First-principles data

Mn2Co4HgGe [No. 166] by PBE => net spin moment 1.10 Bohr magnetons per atom
SnSF2 [P4/mmm] by r²SCAN+SOC => density of electronic states g(E) within roughly 0.2 eV on either side of the Fermi level 0.730 states/eV per atom, Fermi velocity averaged over the Fermi surface 1.579 10⁵ m/s
RuAl2 [No. 70], +2% [100] uniaxial strain, lateral dimensions fixed by MS2 => theoretical minimum vertical band gap 1.203 eV
Cu2GaAlSe4 [No. 82], +3% [100] uniaxial strain, lateral dimensions fixed by PBE => harmonic average of the effective mass of holes over crystal directions 0.180 mₑ
ZrVP [No. 62] by PBE => density of electronic states g(E) within roughly 0.4 eV on either side of the Fermi level 0.512 states/eV per atom
Zn2SeTe [P3m1] by PBEsol => volume per atom 25.1 A^3/atom
K2Li8TaNbO10 [No. 1], under biaxial strain of +1.6% in the (010) plane by LDA => maximum distance from Ta to its first-shell neighbors 2.301 Å, strain along the (010) plane normal -0.965 %
HfZrN2Cl2, two-dimensional structure by HSE06@PBE => CBM depth below vacuum 3.87 eV
AlB5As6 [No. 187] by PBE+D3(BJ) => formation energy 0.66 eV per atom
AgCu2Al3 [Fmm2], +0.8% biaxial strain in the (001) plane by r2SCAN => density of electronic states g(E) within roughly 0.2 eV on either side of the Fermi level 0.284 states/eV per atom, strain energy per atom 0.717 meV/atom, mean biaxial stress (tension positive) 1.128 GPa
MnFe5 [No. 164], under biaxial strain of +1.5% in the (0001) plane, other dimensions fixed by r2SCAN => theoretical electronic band gap 0.00 eV
WMoP3Sb [No. 8] by WC (remark: doubtful: it includes the strain energy of another functional's geometry) => formation energy -0.32 eV per atom
PdP2 [No. 15], under biaxial strain of +0.5% in the (001) plane by PET-OMat-S (machine-learned potential) (remark: without LO-TO splitting) => maximum zone-center phonon frequency (no LO-TO splitting) 441 cm⁻¹
SnGe [R-3m] by LDA (remark: doubtful: the k-mesh, or the interpolation on it, may be too coarse) => density of electronic states g(E) within roughly 0.2 eV on either side of the Fermi level 0.047 states/eV per atom
TaTiC2 [No. 166] by PET-OMat-S (machine-learned potential) => volume per atom 10.7 A^3/atom
InGa5P3As3 [No. 6], +3% [001] uniaxial strain, lateral dimensions fixed by PBEsol => theoretical minimum vertical band gap 0.310 eV